P42/nmc-phase HfO2 whose cation sites are 12.5% Sc and whose anion sites are 6.25% F, zero stress, one Hf28Sc4O60F4 special quasirandom structure (SQS); DFT (PBEsol) (remark: the same calculation in r2SCAN+rVV10 missed its lab check; the tetragonal cell is distorted, and is tetragonal only on average); energy difference from the polar Pca2_1 phase, E − E(Pca2_1): 43.8 meV per formula unit
SiI3N(CH3)2(ads) → SiI2N(CH3)2(ads) + I(ads) on Si-terminated tetragonal MoSi2(112); optB88-vdW//rev-vdW-DF2 (remark: not checked against measurements); reaction energy at infinite separation of the adsorbed species: -1.59 eV